Computed values

| crystal | space group | method | computed direct band gap [eV] |
|---|---|---|---|
| CdMg4SSe4 | Imm2 | r²SCAN0 | 4.096 |